formula	symmetry	system	functional	length of the most stretched Ga–N bond at 0% shear strain [angstrom]	length of the most stretched Ga–N bond at 1.4% shear strain [angstrom]	length of the most stretched Ga–N bond at 3.5% shear strain [angstrom]	length of the most stretched Ga–N bond at 7% shear strain [angstrom]	length of the most stretched Ga–N bond at 10.5% shear strain [angstrom]	length of the most stretched Ga–N bond at 14% shear strain [angstrom]
GaN	P6₃mc, hexagonal	ordered alloy with Sc substituting for 1 of 2 Ga atoms, wurtzite structure, neutral GaScN2 cell of symmetry P3m1, Sc fills whole (0001) planes, in shear on (10-10) along [-12-10], other stresses relaxed	r²SCAN	2.020	2.027	2.035	2.050	2.064	2.078